Computed values

Formula & Space group & Method & Remark & Energy of mixing ΔE$_{mix}$ (reference states: Nb$_{2}$NiSi$_{2}$ and Ta$_{2}$NiSi$_{2}$, both in space group Immm) [meV/atom] \\
\hline
Nb3 Ni2 Si4 Ta1 & Cm & DFT-LDA & doubtful: it includes the strain energy of another functional's geometry & -0.766 \\